Compound & Symmetry & Case & Method & Remark & Result \\
\hline
LiW6Se8 & R-3 & - & DFT (PBEsol) & - & formation energy from the elements -0.42 eV/atom \\
In8SeSTe6 & No. 35 & +3% [010] uniaxial strain & DFT (PBE) & - & maximum first-shell Te–neighbour separation r_max 2.861 Å; mean strain normal to the load axis -0.568 % \\
antifluorite Mg2Sn & Fm-3m & - & AM05 & doubtful & electronic density of states near the Fermi level (within about 0.2 eV) 0.077 states/eV per atom \\
TiPdAgIn & No. 216 & - & DFT (PBE) & - & electronic density of states near the Fermi level (within about 0.2 eV) 0.602 states/eV per atom; average band velocity magnitude at EF 3.124 10⁵ m/s \\